Calculated properties

r2SCAN gives NiTiS2 in #62 an optical dielectric constant (real part, 633 nm) of 4.5 and an imaginary dielectric function ε_2(633 nm) of 15. r2SCAN predicts that Zr4As3P in R-3m has an optical dielectric constant (real part, 633 nm) of 1.8 and an imaginary dielectric function ε_2(633 nm) of 11.